- Li3ClI2 [Imm2]: MACE-MPA-0 (machine-learned potential) formation energy from the elements -1.54 eV/atom
- ZrPtS3Se [#6]: r2SCAN+rVV10 formation energy from the elements -1.07 eV/atom
- LaC2 [C2/m]: RPA@r2SCAN (remark: doubtful: it includes the strain energy of another functional's geometry) formation energy from the elements -0.21 eV/atom [observed: LaC2 (I4/mmm): formation enthalpy -17 kcal/mol (298 K)]
- intermetallic Ta5Ru [#12]: BEEF-vdW (remark: doubtful: it includes the strain energy of another functional's geometry) formation energy from the elements -0.20 eV/atom
- intermetallic ScAuCd [#123]: optB88-vdW formation energy from the elements -0.54 eV/atom
- intermetallic NbWCu2Al4 [#21], C222 order: r2SCAN+SOC (remark: doubtful: it includes the strain energy of another functional's geometry) formation energy from the elements -0.11 eV/atom
- intermetallic MgZrIrCo [#215]: PBEsol formation energy from the elements -0.45 eV/atom
- intermetallic PdAg2Sn4 [#12]: optPBE-vdW formation energy from the elements -0.11 eV/atom
- antiperovskite Sc3TlC: r²SCAN formation energy from the elements -0.79 eV/atom
- CuPbF6 [P-31c]: PBEsol formation energy from the elements -1.73 eV/atom
- BaZn2O3 [Immm]: r²SCAN formation energy from the elements -2.03 eV/atom
- CaZnCdTeO6 [#146]: SCAN (remark: doubtful: it includes the strain energy of another functional's geometry) formation energy from the elements -1.80 eV/atom
- intermetallic MgRuCuZn [#47]: PBEsol formation energy from the elements -0.04 eV/atom
- intermetallic CoAu5 [#123]: LDA (remark: doubtful: it includes the strain energy of another functional's geometry) formation energy from the elements 0.11 eV/atom
- strontium manganese niobium oxide (Sr2MnNbO6) [#225], started as Fm-3m: LAK (remark: doubtful: it includes the strain energy of another functional's geometry) formation energy from the elements -2.95 eV/atom
- intermetallic NbCo3NiAg [#8], Cm order with 33% unlike pairs: HSE06 (remark: doubtful: it includes the strain energy of another functional's geometry) formation energy from the elements 0.05 eV/atom
- ZrTaV4 [I212121]: MS-B86bl (remark: doubtful: it includes the strain energy of another functional's geometry) formation energy from the elements 0.00 eV/atom
- intermetallic Hf3Mn4Al [#166]: LAK (remark: doubtful: it includes the strain energy of another functional's geometry) formation energy from the elements 0.04 eV/atom
- intermetallic Sc6FeAg2 [#38]: PBEsol formation energy from the elements -0.15 eV/atom
- Ca3BiClBr2 [#123]: PBEsol formation energy from the elements -1.76 eV/atom
- PtCuPTe2 [#36]: r²SCAN formation energy from the elements -0.28 eV/atom
- NaCaCoH6 [F-43m]: MACE-MPA-0 (machine-learned potential) formation energy from the elements -0.47 eV/atom
- C6H6ClNO [#4]: rVV10 formation energy from the elements -0.24 eV/atom
- Zn2SnSiP4 [#82]: r2SCAN+rVV10 formation energy from the elements -0.32 eV/atom
- intermetallic HfAgCuAl [#216]: PBEsol formation energy from the elements -0.21 eV/atom
- intermetallic Ti2MoCo [#225]: PBEsol formation energy from the elements -0.28 eV/atom
- copper cadmium oxide (Cu2CdO4) [#88]: MACE-MPA-0 (machine-learned potential) formation energy from the elements -0.82 eV/atom
- intermetallic Ta2Nb2Ru5Co [#2]: r²SCAN formation energy from the elements -0.28 eV/atom
- intermetallic Fe2Co7Pd3 [#8]: PBEsol formation energy from the elements 0.06 eV/atom
- SnSi5C2 [#25]: r2SCAN+rVV10 (remark: doubtful: it includes the strain energy of another functional's geometry) formation energy from the elements 0.53 eV/atom
- intermetallic RuPt4Zn [#123]: HSE06 formation energy from the elements -0.26 eV/atom
- chromium platinum antimonide (CrPt6Sb) [#123]: LDA (remark: doubtful: it includes the strain energy of another functional's geometry) formation energy from the elements -0.14 eV/atom